Computed values

formula & symmetry & case & functional & remark & result \\
\hline
the gas-phase ligand exchange MoO2Br2 + GeH4 → MoH(O)2Br + GeH3Br & - & - & ωB97X-D3(BJ) & - & reaction entropy at 298 K and 1 bar 25.1 J/(mol K); zero-point contribution to the reaction enthalpy 1.3 kJ/mol \\
bare Al(111) & - & ordered monolayer of the carboxylic acid C7H5F9O2 (R-COOH → RCOO* + ½ H2, R = 1H,1H,2H,2H-perfluorohexyl), 3.63 molecules per nm², 1 per cell & r2SCAN+rVV10 on rev-vdW-DF2 geometries & this kind of calculation missed its lab check; such changes were mostly too negative; a thicker slab binds a little more weakly & change in work function on coating 0.18 eV \\
bare monoclinic ZrO2(-111) & - & band of the skeletal bend at N bonded to two C and two Zr (mixed with the antisymmetric Zr-N stretch of N bonded to two C and two Zr; skeletal bend at Zr bonded to N and six O; the lower in wavenumber of 2 such; one mode per cell) at the reacting site after the step SiMe3(NMe2) → SiMe3* + NMe2*, 1.3 nm² cell & rev-vdW-DF2 & such values missed their lab check in r2SCAN+rVV10; the product may have lower forms; less sure, as it couples to atoms that were held & harmonic wavenumber 359 cm-1 \\
CoSi2(111) (bare, Si-Co-Si termination) & - & surface Si atom (bonded to 3 Co and 3 Si, and to Cl of the adsorbate; 0.1 Å below the adsorbate-free surface's top heavy atom) beside reacted GaCl3 (split into Cl2Ga (on Co and Si) and Cl (on Co and Si)), adsorbed at an areal density of 0.91/nm² & r2SCAN ΔSCF on r2SCAN+rVV10 geometries & its lab check passed, but had no case like this; other products may be lower & core-level Si 2p3/2 binding energy (from the Fermi level, calibrated to one measured line) 99.48 eV; core-level Si 2p3/2 binding-energy shift (relative to the substrate's own line) 0.10 eV; initial-state part of the Si 2p3/2 shift (relative to the substrate's own line) 0.19 eV; final-state (screening) part of the Si 2p3/2 shift (relative to the substrate's own line) -0.09 eV \\
SiH2CH3 adsorbed on Co/Si-terminated CoSi(100) precovered with 0.6 iPr-dad per nm² & - & 1.56 nm² cell, iPr-dad: 1,4-diisopropyl-1,4-diazabutadiene & r2SCAN+rVV10//rev-vdW-DF2 & the same calculation in rev-vdW-DF2 missed its lab check on clean surfaces; the energy of spin polarization is rev-vdW-DF2's; the slab's lower magnetic state isn't used & formation energy (against CH4(g), SiH4(g) and H2(g)) -1.40 eV \\
AlN(10-10), with one NH2 on each top Al and one H on each top N & - & band of the Al-N stretch of NH2 bonded to Al (one mode per cell), 0.9 nm² cell & r2SCAN+rVV10 & not checked against measurements & infrared intensity (per cell, field normal to the surface) 140 km/mol \\
a free-standing (101) film of 8 cation layers cut from non-polar orthorhombic (Pbcn) HfO2 & - & indexed on a 4.9 × 5.7 × 5.2 Å cell, bare & PBEsol on r2SCAN+rVV10 geometries & not checked against measurements; it may have no barrier to the lower form; only metastable & surface energy (mean of both faces) 1.57 J/m²; energy relative to the bulk monoclinic (P21/c) phase 632.7 meV per cation; magnitude of the difference between its faces' vacuum levels 0.00 eV \\
silanol-terminated SiO2(101) in the α-cristobalite structure, α_OH = 4.9 OH/nm² (single silanols only) & - & reaction O-H* + Sb(NMe2)3 → O-Sb(NMe2)2* + HNMe2 (first ligand exchange), surface supercell of 1.63 nm² & transition-state theory on ωB97M-V//r2SCAN+rVV10 with a CCSD(T) cluster correction & r2SCAN+rVV10 missed its lab check on barriers; a barrierless path may exist & log10 of the rate constant of crossing the barrier in s⁻¹ (from the adsorbed state, 100 °C) 10.4; log10 of the rate constant of crossing the barrier in s⁻¹ (from the adsorbed state, 200 °C) 10.8; log10 of the rate constant of crossing the barrier in s⁻¹ (from the adsorbed state, 300 °C) 11.0; log10 of the rate constant of crossing the barrier in s⁻¹ (from the adsorbed state, 400 °C) 11.1 \\
rutile titania & P4_2/mnm, No. 136 & Al–Mg defect pair (Al_{Ti}–Mg_{Ti}), charge 0, spin 1/2, about C1 symmetry, nucleus: O with 1 O at 1.33 Å, 1 Al at 2.04 Å and 1 Ti at 2.23 Å, with the most spin & HSE & a lower, rearranged state exists & net p spin on the atom (in its PAW sphere) 0.402 electrons \\
dissociation SiH3CH3* → SiH2CH3* + H* on the mixed Ru/Si-terminated RuSi(110) surface (CsCl structure) precovered with 2.1 tmm per nm² & - & 0.97 nm² cell, tmm: trimethylenemethane & harmonic transition-state theory on rev-vdW-DF2 & this method missed its lab check on clean surfaces' barriers; it may split as it lands & log10 of the forward rate constant in s⁻¹ (200 °C) 8.6; log10 of the forward rate constant in s⁻¹ (300 °C) 9.4; log10 of the forward rate constant in s⁻¹ (400 °C) 9.9 \\
amorphous In-Ga-Zn oxide (In:Ga:Zn = 1:2:1) & - & metal atom (of those within 4 Å) whose 1s level changes most at an O vacancy (charge +2) & HSE06 ΔSCF on r2SCAN geometries & not checked against measurements; a learned potential made the glass; some sites aren't minima in HSE06; some sites include a lasting rearrangement of the glass & scatter (1σ) of the core-level Ga 2p binding-energy shift (over 16 sites where that is Ga) 0.34 eV; scatter (1σ) of the core-level In 3d binding-energy shift (over 6 sites where that is In) 0.52 eV \\
amorphous InGaZnO4 with 6.9 OH per nm² & - & band of the skeletal bend at C bonded to three C and N (mixed with the skeletal bend at SiH2 bonded to N and O; the 3rd highest in wavenumber of 3 such; one mode per cell) at the reacting site before the step O-H* + O-SiH2(NHtBu)* → (O)2SiH2* + tBuNH2 (earlier: SiH2(NHtBu)2 binds at O-H and loses NHtBu as tBuNH2), 1.2 nm² cell & r2SCAN+rVV10 & one small patch, and a learned potential made the glass & share of the named motion in the band 28 % \\
fluorinated α-phase Al2O3(0001) with 10.2 F per square nanometre & - & ligand transfer F* + BCl3 → Cl* + BFCl2, which hands Cl to a top Al atom (originally bonded to 2 O and 2 F; already with 1 Cl in place of as many F), cell area 1.37 nm² & r2SCAN+rVV10 & the starting surface has a lower form & length of the new Cl-Al bond in the product 2.23 Å \\
rearranged, otherwise clean β-Ga2O3(010) slab with HCl adsorbed at an areal density of 10.2 nm⁻² & - & removal of one surface atom as GaCl3(g), cell area 1.37 nm² & r2SCAN+rVV10 & not checked against measurements; a rebuilt layer, which a real surface needn't reach; an upper bound & removal energy (at the easiest site found, with any ligands taken from the surface) 1.28 eV \\
monoclinic HfO2(010) film contacted on both sides by W(110) & - & O atom (bonded to 3 Hf at 2.07 to 2.16 Å; 4.0 Å from the defect's centre; 4.4 Å into the monoclinic HfO2(010) from the electrode's outer plane) at C on O's site (1.4 Å outside the electrode's outer plane) in a stack & r²SCAN & one small model of the interface; atoms move off their sites & Bader charge of O (ground state) -1.35 e; gain of electrons on the atom with a core hole (in the bands within about 1 eV of the Fermi level) 0.00 \\
Zr-O bond scission of ZrF3-OSi(OH)3 by water in aqueous solution, as a cluster model of Zr silicate & - & hydrolysis in pure water, 3 additional explicit water molecules & LC-ωPBE-D3(BJ)/SMD//B3LYP-D4 & this method missed its lab check; includes the metal's uptake of water; the metal may hold too few waters; forms with a further bridge, which can be much lower, were left out & Gibbs energy of the reactant complex relative to the separated reactants (25 °C) -71.0 kJ/mol; Gibbs energy of the transition state relative to the separated reactants (Zr-O breaks, 25 °C) -14.3 kJ/mol; Gibbs energy of the product complex relative to the separated reactants (25 °C) -45.5 kJ/mol \\
gas-phase oxidative addition NbCp(CO)3 + SiH2Cl2 → Nb(SiH2Cl)CpCl(CO)3 & - & - & r2SCAN-D4//ωB97X-D3(BJ) & the same calculation in ωB97M-V missed its lab check on activation energies; part of the path wasn't followed, so the barrier may be higher & activation enthalpy at 298 K (from separated reactants, singlet path) -25.6 kJ/mol \\
the reaction TiCpCl3* → TiCpCl2* + Cl* on Al-terminated γ-TiAl(110) precovered with 6.6 H per nm² & - & 1.37 nm² cell & RPBE//rev-vdW-DF2 & counts from the reactant's rearranged layer; the top may be too high, as its layer is in a higher form than the reactant's; it binds differently on the clean surface; the clean surface's value is doubtful & energy of the transition state less that on the clean surface, both relative to the gas -0.67 eV \\
OH- and H-passivated Si(100)-2×1 with one of each per dimer, lined up on opposite sides of the dimer row & - & reaction O-H* + O-SiH2(NEt2)* → (O)2SiH2* + HNEt2 (later ligand exchange; following O-H* + SiH2(NEt2)2 → O-SiH2(NEt2)* + HNEt2; the grafted Si is bonded to one O of the surface), simulation cell of area 1.18 nm² & transition-state theory on RPBE//r2SCAN+rVV10 & r2SCAN+rVV10 missed its lab check on barriers; may be largely strain & log10 of the rate constant of crossing the barrier in s⁻¹ (100 °C) 0.5; log10 of the rate constant of crossing the barrier in s⁻¹ (200 °C) 3.1; log10 of the rate constant of crossing the barrier in s⁻¹ (300 °C) 4.7; log10 of the rate constant of crossing the barrier in s⁻¹ (400 °C) 5.8 \\
niobium disilicide & P6_222, No. 180 & substitutional Na impurity at the Nb site & r²SCAN & - & Bader charge of Na 0.76 e; magnetic moment of Na 0 μB; relaxation volume 5.1 Å³; shortest Na-Si distance 2.64 Å; shortest Na-Nb distance 3.26 Å \\
TiTaN2 & I41/amd & Be migration by the interstitial mechanism, an ordered alloy & RPBE on r2SCAN geometries & not checked against measurements & migration barrier (along [100]) 1.58 eV; migration barrier (in all three dimensions) 1.69 eV; solution energy at the highest saddle (against bulk Be) 5.25 eV \\
Y,Cl-codoped t-Hf0.5Zr0.5O2 (P42/nmc) with 6.25% Y on the cation sublattice and 3.12% Cl on the anion sublattice & - & no applied stress, one SQS realization with cell contents Hf15Zr15Y2O62Cl2 & r2SCAN+rVV10 & not checked against measurements; the tetragonal cell is distorted, and is tetragonal only on average & mean optical permittivity 4.86 \\
wurtzite-type ZnS with calcium substituted on 25% of the cation sites & - & no applied stress, one SQS realization with cell contents Zn36Ca12S48 & r2SCAN+rVV10 & not checked against measurements & longitudinal sound speed along c at open circuit 4.99 km/s \\
single H atom inserted into amorphous Ru37Ta37N26 & - & in one cell, at the most stable site, with nearby atoms Ru 1.68, Ta 2.01, Ta 2.10 Å away, without zero-point energy & RPBE on rescaled r2SCAN geometries & not checked against measurements; a learned potential made the glass & solution energy at the most stable site (per atom, from H2 gas) -0.16 eV \\